Simulation summary

| crystal | space group | functional | result |
|---|---|---|---|
| SrPtSb | P$\bar{6}$m2 | r²SCAN+rVV10 | d$_{NN}$(Pt–Sb) 2.61 Å; d$_{NN}$(Sr–Pt) 3.45 Å |
| Hf$_5$Fe$_4$Ni | P4/mmm | r²SCAN | d$_{NN}$(Hf–Fe) 2.69 Å; d$_{NN}$(Hf–Ni) 2.74 Å |
| ordered Rb$_{0.5}$K$_{1.5}$NpTe$_3$ | C2/m | r²SCAN+rVV10 | d$_{NN}$(Np–Te) 2.92 Å; d$_{NN}$(K–Te) 3.35 Å; d$_{NN}$(Rb–Te) 3.49 Å |
| cubic Fr2ThI6 | Fm-3m, No. 225 | r²SCAN+rVV10 | d$_{NN}$(Th–I) 3.06 Å; d$_{NN}$(Fr–I) 4.24 Å |
| K$_2$PbCeS$_4$ | P2/m | r²SCAN+rVV10 | d$_{NN}$(Ce–S) 2.70 Å; d$_{NN}$(Pb–S) 2.94 Å; d$_{NN}$(K–S) 3.11 Å |
| Li$_2$Cu$_2$IrO$_6$ | C2/m | r²SCAN+U | d$_{NN}$(Ir–O) 1.92 Å; d$_{NN}$(Cu–O) 1.95 Å; d$_{NN}$(Li–O) 2.06 Å |
| Hf$_6$Ni$_2$N | C2/m | r²SCAN | d$_{NN}$(Hf–N) 2.24 Å; d$_{NN}$(Hf–Ni) 2.57 Å |
| VAuGa | C2/m | r²SCAN | d$_{NN}$(Au–Ga) 2.63 Å; d$_{NN}$(V–Ga) 2.68 Å; closest V–V contact distance 2.71 Å |
| FeGeSbO$_6$ | P$\bar{3}$1c | r²SCAN+U | d$_{NN}$(Ge–O) 1.90 Å; d$_{NN}$(Sb–O) 1.98 Å; d$_{NN}$(Fe–O) 2.07 Å |
| NiIBr$_4$ | C2/c | r²SCAN+U+rVV10 | d$_{NN}$(Ni–Br) 2.49 Å; d$_{NN}$(I–Br) 2.65 Å |
| ZnMnBr$_4$ | R$\bar{3}$m | r²SCAN+U+rVV10 | d$_{NN}$(Zn–Br) 2.63 Å; d$_{NN}$(Mn–Br) 2.68 Å |
| ZnTeO$_3$ | Pnma | r²SCAN | d$_{NN}$(Te–O) 1.89 Å; d$_{NN}$(Zn–O) 2.04 Å |
| SrRh$_2$Zn | R$\bar{3}$m | r²SCAN | d$_{NN}$(Rh–Zn) 2.55 Å; d$_{NN}$(Sr–Rh) 2.85 Å |
| ScHfAl$_2$ | Cmmm | r²SCAN | d$_{NN}$(Hf–Al) 2.98 Å; d$_{NN}$(Sc–Al) 2.98 Å |
| Zn$_2$AsAt | I$\bar{4}$2d | r²SCAN+rVV10 | d$_{NN}$(Zn–As) 2.37 Å; d$_{NN}$(Zn–At) 2.95 Å |
| Cu$_2$Au$_5$Zn | I4/mmm | r²SCAN | closest Au–Au contact distance 2.79 Å; d$_{NN}$(Au–Zn) 2.79 Å; d$_{NN}$(Cu–Au) 2.79 Å |
| Rh4Pd5Ge4 | I4/m | r²SCAN | d$_{NN}$(Rh–Ge) 2.44 Å; d$_{NN}$(Pd–Ge) 2.56 Å |
| MgTaIr2 | Pmmm | r²SCAN | d$_{NN}$(Ta–Ir) 2.72 Å; d$_{NN}$(Mg–Ir) 2.75 Å |
| Pt$_6$AgSn | P4/mmm | r²SCAN | d$_{NN}$(Pt–Ag) 2.82 Å; closest Pt–Pt contact distance 2.82 Å; d$_{NN}$(Pt–Sn) 2.82 Å |
| Pd$_8$InGa$_2$ | Immm | r²SCAN | d$_{NN}$(Pd–Ga) 2.56 Å; closest Pd–Pd contact distance 2.72 Å; d$_{NN}$(Pd–In) 2.74 Å |
| ZrNbAlC | P$\bar{6}$m2 | r²SCAN | d$_{NN}$(Nb–C) 2.21 Å; d$_{NN}$(Zr–C) 2.27 Å; d$_{NN}$(Nb–Al) 2.88 Å; d$_{NN}$(Zr–Al) 3.02 Å |
| RbTl2Sn2I7 | Imm2 | r²SCAN+rVV10 | d$_{NN}$(Sn–I) 2.89 Å; d$_{NN}$(Tl–I) 3.35 Å; d$_{NN}$(Rb–I) 3.79 Å |
| Rh$_2$Au$_2$Zn$_3$ | R$\bar{3}$m | r²SCAN | d$_{NN}$(Rh–Zn) 2.53 Å; d$_{NN}$(Au–Zn) 2.62 Å |
| CsMnTiOF$_5$ | Imma | r²SCAN+U | d$_{NN}$(Ti–O) 1.85 Å; d$_{NN}$(Ti–F) 1.94 Å; d$_{NN}$(Mn–F) 2.07 Å; d$_{NN}$(Cs–F) 3.14 Å |